With crystal optics for second-harmonic generation (r2SCAN+rVV10's bands, shifted to HSE06's gap), we obtain for wurtzite GaN (space group P63mc) (wavelength: 1064) a birefringence at 1064 nm of 0.031.
Calculations on RbZnVO4 (space group P31c) (wavelength: 1064) with crystal optics for second-harmonic generation (r2SCAN's bands, shifted to HSE06's gap) yield a birefringence at 1064 nm of 0.001.
With crystal optics for second-harmonic generation (PBE's bands, shifted to HSE06's gap), we obtain for Ca2ZnSi3N6 (space group P1) (wavelength: 1064) a birefringence at 1064 nm of 0.042 and a shortest phase-matched harmonic of 574 nm.
Calculations on gallium antimonate (space group P2_12_12) (wavelength: 1064) with crystal optics for second-harmonic generation (r2SCAN's bands, shifted to HSE06's gap) yield a birefringence at 1064 nm of 0.043 and a shortest phase-matched harmonic of 528 nm.
With an independent-particle absorption spectrum (r2SCAN+rVV10, shifted to G0W0's gap), we obtain for NaBaSb (space group P-62m) a birefringence at 1064 nm of 0.039, a refractive index at 1064 nm of 2.90 and a calculated height of the onset of absorption above the band gap of 0.06 eV.
Calculations on SnSi (space group F-43m) with an independent-particle absorption spectrum (r2SCAN+rVV10, shifted to G0W0's gap) yield a birefringence at 1064 nm of 0.000, a refractive index at 1064 nm of 3.93 and a calculated height of the onset of absorption above the band gap of 0.33 eV.
Calculations on LaBiTa2O8 (space group C2) (wavelength: 1064) with crystal optics for second-harmonic generation (r2SCAN+rVV10's bands, shifted to HSE06's gap) yield a birefringence at 1064 nm of 0.120 and a shortest phase-matched harmonic of 364 nm.
Calculations on CsSnH3 (space group Cm) (wavelength: 1064) with crystal optics for second-harmonic generation (r2SCAN+rVV10's bands, shifted to HSE06's gap) yield a birefringence at 1064 nm of 0.016.
Calculations on NaBa3SiSb (space group Pmn2_1) with an independent-particle absorption spectrum (r2SCAN+rVV10, shifted to G0W0's gap) yield a birefringence at 1064 nm of 0.510, a refractive index at 1064 nm of 3.82 and a calculated height of the onset of absorption above the band gap of 0.04 eV.
With crystal optics for second-harmonic generation (r2SCAN's bands, shifted to HSE06's gap), we obtain for lithium calcium germanate (space group I-42m) (wavelength: 1064) a birefringence at 1064 nm of 0.010.
With crystal optics for second-harmonic generation (r2SCAN's bands, shifted to HSE06's gap), we obtain for TlPb(CO3)F (space group P-6m2) (wavelength: 1064) a birefringence at 1064 nm of 0.115 and a shortest phase-matched harmonic of 396 nm.
With an independent-particle absorption spectrum (r2SCAN+rVV10, shifted to G0W0's gap), we obtain for Li3LaSb2 (space group P-3m1) a birefringence at 1064 nm of 0.312, a refractive index at 1064 nm of 4.15 and a calculated height of the onset of absorption above the band gap of 0.83 eV.
Calculations on NaNbTe2 (space group P-6m2) with an independent-particle absorption spectrum (r2SCAN+rVV10, shifted to G0W0's gap) (remark: on G0W0's gap) yield a birefringence at 1064 nm of 1.833 and a refractive index at 1064 nm of 4.64.